First-principles data

crystal	system	method	remark	work of adhesion between the lower Rh and the upper TaSi2 [J/m²]
stack of fcc rhodium (111) topped by C40-phase TaSi2 (0001)	listed bottom to top, 3:1 surface-cell match, strain ≤ 1.3%, close-packed rows parallel	DFT (PBEsol)	the same calculation in r2SCAN missed its lab check; an idealized interface	5.57